Simulation summary

Ca3Au2Sb (P-3m1) was studied in r²SCAN, where its unscreened Drude plasma frequency ħω_p equals 2.63 eV, its minimum unscreened plasma energy over polarizations equals 1.97 eV, its lowest volume plasmon energy E$_{p}$ equals 11.83 eV, its −Re(ε)/Im(ε) at a wavelength of 633 nm equals 0.15, its solar absorptance of an opaque sample equals 47 % and its VLT (10 nm film) equals 34 %.
Within r²SCAN, Mg5Ag2In (I4/mcm) is found to have an unscreened Drude plasma frequency ħω_p of 5.08 eV, a lowest volume plasmon energy E$_{p}$ of 10.04 eV, a −Re(ε)/Im(ε) at a wavelength of 633 nm of 1.8, a solar absorptance of an opaque sample of 15 %, a VLT (10 nm film) of 20 % and a hyperbolic bandwidth of 0.00 eV.
Y$_{3}$RhIr$_{2}$Ga$_{2}$Sn (Amm2, No. 38) was studied in r²SCAN, where its unscreened Drude plasma frequency ħω_p equals 3.47 eV, its minimum unscreened plasma energy over polarizations equals 2.57 eV, its lowest volume plasmon energy E$_{p}$ equals 15.10 eV, its solar absorptance of an opaque sample equals 42 %, its VLT (10 nm film) equals 28 % and its hyperbolic bandwidth equals 0.00 eV.
Within r²SCAN, Ta4RhPt3 (C2/m) is found to have an unscreened Drude plasma frequency ħω_p of 6.39 eV, a minimum unscreened plasma energy over polarizations of 6.10 eV, a lowest volume plasmon energy E$_{p}$ of 14.24 eV, a −Re(ε)/Im(ε) at a wavelength of 633 nm of 0.01, a solar absorptance of an opaque sample of 37 % and a VLT (10 nm film) of 15 %.
Within r²SCAN, Ti$_{2}$Pd$_{3}$Au$_{2}$ (C2/m, No. 12) is found to have an unscreened Drude plasma frequency ħω_p of 3.26 eV, a minimum unscreened plasma energy over polarizations of 2.89 eV, a lowest volume plasmon energy E$_{p}$ of 10.71 eV, a solar absorptance of an opaque sample of 44 %, a VLT (10 nm film) of 19 % and a hyperbolic bandwidth of 0.00 eV.
Within r²SCAN, La$_{2}$Cu$_{3}$Ga$_{4}$Ge (P$\bar{4}$m2, No. 115) is found to have an unscreened Drude plasma frequency ħω_p of 4.58 eV, a minimum unscreened plasma energy over polarizations of 3.14 eV, a lowest volume plasmon energy E$_{p}$ of 13.49 eV, a −Re(ε)/Im(ε) at a wavelength of 633 nm of 0.17, a solar absorptance of an opaque sample of 40 % and a VLT (10 nm film) of 23 %.
Within r²SCAN, ScMg2Hf (P4mm) is found to have an unscreened Drude plasma frequency ħω_p of 3.40 eV, a minimum unscreened plasma energy over polarizations of 1.87 eV, a lowest volume plasmon energy E$_{p}$ of 13.24 eV, a −Re(ε)/Im(ε) at a wavelength of 633 nm of 0.13, a solar absorptance of an opaque sample of 37 % and a VLT (10 nm film) of 18 %.
MgAu$_{2}$Al (P4/mmm, No. 123) was studied in r²SCAN, where its unscreened Drude plasma frequency ħω_p equals 8.50 eV, its minimum unscreened plasma energy over polarizations equals 8.29 eV, its lowest volume plasmon energy E$_{p}$ equals 12.52 eV, its −Re(ε)/Im(ε) at a wavelength of 633 nm equals 1.2, its solar absorptance of an opaque sample equals 18 % and its VLT (10 nm film) equals 16 %.
Sr$_{3}$YPd$_{8}$ (R3m, No. 160) was studied in r²SCAN, where its unscreened Drude plasma frequency ħω_p equals 3.11 eV, its minimum unscreened plasma energy over polarizations equals 2.97 eV, its lowest volume plasmon energy E$_{p}$ equals 8.16 eV, its −Re(ε)/Im(ε) at a wavelength of 633 nm equals 0.27, its solar absorptance of an opaque sample equals 44 % and its VLT (10 nm film) equals 27 %.
Within r²SCAN, Sc$_{2}$RuAg$_{2}$ (I4/mmm, No. 139) is found to have an unscreened Drude plasma frequency ħω_p of 4.01 eV, a minimum unscreened plasma energy over polarizations of 3.38 eV, a lowest volume plasmon energy E$_{p}$ of 10.69 eV, a solar absorptance of an opaque sample of 44 %, a VLT (10 nm film) of 29 % and a hyperbolic bandwidth of 0.00 eV.
Y$_{2}$Ru$_{5}$InB$_{2}$ (P4/mbm, No. 127) was studied in r²SCAN, where its unscreened Drude plasma frequency ħω_p equals 3.55 eV, its minimum unscreened plasma energy over polarizations equals 2.56 eV, its lowest volume plasmon energy E$_{p}$ equals 13.20 eV, its −Re(ε)/Im(ε) at a wavelength of 633 nm equals 0.17, its solar absorptance of an opaque sample equals 44 % and its VLT (10 nm film) equals 37 %.
Pt$_{2}$Te$_{3}$ (R$\bar{3}$m, No. 166) was studied in r2SCAN+rVV10, where its unscreened Drude plasma frequency ħω_p equals 3.59 eV, its minimum unscreened plasma energy over polarizations equals 2.32 eV, its lowest volume plasmon energy E$_{p}$ equals 19.51 eV, its −Re(ε)/Im(ε) at a wavelength of 633 nm equals 0.31, its solar absorptance of an opaque sample equals 35 % and its VLT (10 nm film) equals 20 %.
SrPd$_{4}$Si$_{2}$ (P4$_{2}$/mnm, No. 136) was studied in r²SCAN, where its unscreened Drude plasma frequency ħω_p equals 4.30 eV, its minimum unscreened plasma energy over polarizations equals 3.77 eV, its lowest volume plasmon energy E$_{p}$ equals 14.19 eV, its −Re(ε)/Im(ε) at a wavelength of 633 nm equals 0.64, its solar absorptance of an opaque sample equals 37 % and its VLT (10 nm film) equals 33 %.
Ca$_{3}$Cu$_{6}$Sn$_{5}$ (Immm, No. 71) was studied in r²SCAN, where its unscreened Drude plasma frequency ħω_p equals 4.05 eV, its minimum unscreened plasma energy over polarizations equals 3.38 eV, its lowest volume plasmon energy E$_{p}$ equals 13.07 eV, its −Re(ε)/Im(ε) at a wavelength of 633 nm equals 0.25, its solar absorptance of an opaque sample equals 41 % and its VLT (10 nm film) equals 26 %.
Within r²SCAN, Ba$_{2}$CuAu$_{4}$Ga$_{3}$ (P$\bar{4}$m2, No. 115) is found to have an unscreened Drude plasma frequency ħω_p of 4.46 eV, a minimum unscreened plasma energy over polarizations of 3.68 eV, a lowest volume plasmon energy E$_{p}$ of 10.03 eV, a −Re(ε)/Im(ε) at a wavelength of 633 nm of 0.48, a solar absorptance of an opaque sample of 35 % and a VLT (10 nm film) of 28 %.
NaHg (Cmcm, No. 63) was studied in r²SCAN, where its unscreened Drude plasma frequency ħω_p equals 4.92 eV, its minimum unscreened plasma energy over polarizations equals 3.29 eV, its lowest volume plasmon energy E$_{p}$ equals 2.50 eV, its transparency bandwidth above the plasmon resonance equals 0.00 eV, its −Re(ε)/Im(ε) at a wavelength of 633 nm equals 2.6 and its solar absorptance of an opaque sample equals 27 %.